At the HSE06 ΔSCF on r²SCAN geometries level, a Zn atom (with a share of the trapped electrons; neighbours O at 1.93, 2.03 and 2.35 Å; nearest metal Zn at 2.45 Å; 1.66 Å from the defect) at an O vacancy holding one H (charge -1; as H on metal; the missing O was bonded to 1 Ga and 3 Zn; nearest metals Zn at 1.7 Å, Ga at 1.9 Å, Zn at 1.9 Å, Zn at 2.0 Å and Zn at 3.5 Å) in amorphous ternary oxide containing gallium and zinc in a mole ratio of 1 to 2 (remark: not checked against measurements; a learned potential made the glass; it may ionize in a larger cell; metals trap two of the electrons, and in HSE06 such forms are almost never as stable as charge +1; without the cell's charged background, about 0.2 eV higher per unit of positive charge) shows a core-electron binding energy shift ΔCEBE of Zn 2p from the Zn mean in the defect-free film of -0.55 eV.
According to r²SCAN ΔSCF, a Zn atom (neighbours O at 1.92, 1.99, 2.04 and 2.16 Å; nearest metal In at 2.80 Å) in amorphous InGaZnO4 (cooled at 3 K/ps) (defect-free, quenched sample 6) (remark: not checked against measurements; a learned potential made the glass) has a core-electron binding energy shift ΔCEBE of Zn 2p from the Zn mean in the defect-free film of 0.22 eV.